Calculated properties

W2C in P-31m, vacancy-assisted Y migration, replacing tungsten, with a tungsten-site vacancy as its partner; DFT-r2SCAN; QTAIM charge of Y in the ground-state configuration: 1.61 e; magnetic moment of Y in the lowest-energy state: 0 Bohr magnetons; relaxation volume in the lowest-energy state: 0.3 Å^3; shortest Y-C distance in the lowest-energy state: 2.55 Å; shortest Y-W distance in the lowest-energy state: 2.78 Å